Calculated properties

Q: What does TASK give for a near-interface Ga dangling bond with three As back-bonds at Al2O3/In0.5Ga0.5As(110) (d = 0.8 Å from interface 2 into In0.5Ga0.5As, lower In0.5Ga0.5As(110)/Al2O3 interface) (remark: one site in one model; one charge is only metastable; the same calculation in HSE06 failed its lab check on Si and SiC)?
A: The thermodynamic charge transition level ε(+1/0) referenced to the In0.5Ga0.5As valence band maximum is 1.09 eV and the thermodynamic charge transition level ε(0/-1) referenced to the In0.5Ga0.5As valence band maximum is 1.29 eV.